crystal & space group & experiment & theory & bulk modulus B [GPa] \\
\hline
BaSrTeO$_{5}$ & Pnma, no. 62 & - & DFT-r2SCAN & 95 \\
La$_{4}$Y$_{8}$Ni$_{8}$Cu$_{4}$Si$_{20}$SeS$_{3}$ & Pmm2, no. 25 & - & DFT-r2SCAN & 110 \\
Al$_{4}$Mo$_{5}$ReN$_{12}$ & Amm2, no. 38 & - & DFT-PBEsol & 281 \\
MgZn$_{5}$O$_{6}$ & C2/m, no. 12 & - & DFT-r2SCAN & 188 \\
Mo2BC & Cmcm & - & DFT-PBEsol & 339 \\
Ni5Pt6 & P1 & - & DFT-r2SCAN & 219 \\
CsScTe$_{3}$ & Cmcm, no. 63 & - & r2SCAN+rVV10 & 16 \\
Bi$_{2}$GeTe$_{5}$ & P$\bar{1}$, no. 2 & - & r2SCAN+rVV10 & 31 \\
zinc tellurite (ZnTeO$_{3}$) & Pnma, no. 62 & - & r2SCAN+rVV10 & 99 \\
Zn$_{2}$PbSi$_{6}$As$_{8}$ & P4$_{3}$32, no. 212 & - & DFT-r2SCAN & 54 \\
YBCO (Ba2YCu3O7) & - & bulk modulus = 125 GPa (adiabatic; optimal oxygen content, O7-δ) & DFT-r2SCAN & 126 \\
Sc$_{5}$HfN$_{4}$ & C2/m, no. 12 & - & DFT-r2SCAN & 152 \\
CsRuIr$_{3}$As$_{4}$ & Pma2, no. 28 & - & DFT-r2SCAN & 35 \\
Ge$_{8}$AsTe & Cmc2$_{1}$, no. 36 & - & r2SCAN+D4 & 36 \\
In$_{4}$GaAs$_{5}$ & R3m, no. 160 & - & r2SCAN+rVV10 & 62 \\
MnSc$_{2}$O$_{4}$ & Cmcm, no. 63 & - & r2SCAN+U & 166 \\